Computed values

The reaction O-H* + InMe3 → O-InMe2* + CH4 (first ligand exchange) on mixed OH- and H-terminated Ge(100)-(2×1), one of each on every dimer, OH all on one side of the dimer row (A = 1.28 nm² per surface cell) was studied in RPBE//r2SCAN+rVV10 (remark: r2SCAN+rVV10 missed its lab check on barriers), where its energy barrier measured from the adsorbed state equals 0.46 eV, its TS energy vs. separated reactants equals 0.61 eV, its reverse reaction barrier relative to the adsorbed product state equals 1.61 eV and its overall activation energy, largest rise from any state to a later one, with desorption included equals 0.61 eV.

Within ωB97M-V//r2SCAN+rVV10 with a CCSD(T) cluster correction, the ligand transfer F* + BF2Cl → Cl* + BF3, which hands Cl to a top Si atom (originally bonded to 3 O and 1 F) on α-cristobalite SiO2(101) with 4.9 F per nm² (1.63 nm² cell) (remark: r2SCAN+rVV10 missed its lab check on barriers) is found to have an energy barrier from the adsorbed state of 1.47 eV, an ETS relative to the separated reactants of 1.17 eV, an activation energy of the reverse reaction, measured from the adsorbed products of 1.54 eV and an overall energy barrier, desorption included (largest energy rise from any state to any later state) of 1.47 eV.

Within r2SCAN+rVV10, the reaction Si-H* + SiMe3(NHSiMe3) → Si-NHSiMe3* + SiHMe3 (ligand's swap with surface hydrogen) on H/Si(100)-(2×1) with one H at each end of every dimer (in-plane supercell area of 1.18 nm²) (remark: not checked against measurements) is found to have a reaction barrier with respect to the adsorbed initial state of 1.97 eV, an energy of the transition state with respect to the infinitely separated reactants of 1.47 eV, a reverse barrier height measured from the adsorbed product state of 1.87 eV and an overall activation energy (maximum energy increase from any state to any later state, including desorption) of 1.97 eV.